Compound	Symmetry	Case	Method	DOS near E_F (about ±0.4 eV) [states/eV per atom]
AgAl5	P3m1	Cu substituting for Ag (site 2 of 2), 1 in 8	r2SCAN	0.345